- clean anatase TiO2(101) surface, ordered monolayer of the phosphonic acid C12H24F3O3P (R-PO(OH)2 → RPO3H* + H*, R = 12,12,12-trifluorododecyl, H* on a surface anion), coverage 2.58 molecules nm⁻², 1 per surface cell: r²SCAN+rVV10 on rev-vdW-DF2 geometries (remark: this kind of calculation missed its lab check; such changes were mostly too negative) change in work function on coating (the step in the vacuum level, with no band bending) -1.11 eV